Formula & Space group & Theory & Transverse speed of sound in a polycrystal [km/s] & Elastic Debye temperature [K] \\
\hline
K2RuO2F & P-3m1, trigonal & PBEsol & 3.143 & 435.5 \\
SrAlGaS2Se2 & Ama2, orthorhombic & PET-OMat-S (machine-learned potential) & 2.245 & 250.3 \\
KRbSrZn2Se4 & Cm, monoclinic & PBEsol & 1.784 & 193.9 \\
CaTi2Cu3 & P4/mmm, tetragonal & PBEsol & 2.421 & 321.1 \\
Mn3Fe2RuNi3Ga3 & Imm2, orthorhombic & PET-OMat-S (machine-learned potential) & 3.001 & 433.7 \\
Cs2RbGaF6 & C2/m, monoclinic & PET-MAD-S 1.6+D3(BJ) (machine-learned potential) & 1.929 & 241.3 \\
LiVO3 & Cm, monoclinic & r2SCAN & 2.329 & 315.7 \\
Nb10GaGe & C2/m, monoclinic & PET-MAD-S 1.6 (machine-learned potential) & 2.308 & 297.4 \\
LiMgBi & R-3m & PBEsol & 1.991 & 222.5 \\
Au4S4I3Br & P1, triclinic & PET-MAD-S 1.6+D3(BJ) (machine-learned potential) & 1.342 & 146.6 \\
KNa2TlBrCl3 & Pm, monoclinic & PET-OMat-S+D3(BJ) (machine-learned potential) & 1.752 & 192.5 \\
Sr2Ru4SiGe3 & Amm2, orthorhombic & PET-OMat-S (machine-learned potential) & 2.742 & 335.4 \\
Na2InI3 & Immm, orthorhombic & PBEsol & 1.335 & 135.2 \\
BaCa5Ga2O2 & I4/mmm, tetragonal & PBEsol & 2.975 & 346.8 \\
Pd5Ni & P4/mmm, tetragonal & PBEsol & 2.386 & 332.1 \\
WCu5 & R32, rhombohedral & HSE06 & 2.113 & 303.1 \\